First-principles data

HfPtGe (Pnma)
functional: DFT-r2SCAN
volume: 16.7 Å³/atom

GaWGe<sub>2</sub> (P4<sub>2</sub>/mnm)
functional: DFT-r2SCAN
volume: 19.0 Å³/atom